crystal  symmetry  case  functional  ionization energy [eV]  experimental value
Zn5S2Se2Te  Imm2  (100) surface, 6.0 Å film  DFT-r2SCAN  5.40  -
GaSb  -  film, in (110) orientation,, thickness t ≈ 9 Å  revPBE  4.41  -
β-InSe  -  2D slab, 1L nanosheet  PBE+D3(BJ)  5.99  -
ilmenite-type LiTaO$_{3}$(0001) slab  -  film thickness 14.5 Å  DFT-PBE  6.74  -
anatase (TiO$_{2}$)  -  (1 1 0)-oriented surface, film thickness 6.7 Å  DFT-PBE  6.50  TiO2 (anatase, I41/amd): ionisation energy 7.3 eV (valence band maximum relative to vacuum)
rhombohedral LiNbO$_{3}$(11$\bar{2}$0) slab  R3c  film thickness 10.4 Å  DFT-PBE  6.67  -
hexagonal La$_{2}$O$_{2}$S(11$\bar{2}$0) slab  -  film thickness 10.2 Å  PBE+D3  4.02  -
ordered WS$_{1.5}$Se$_{0.5}$  Cm  2D slab, 1L nanosheet  HSE06@PBE  5.72  -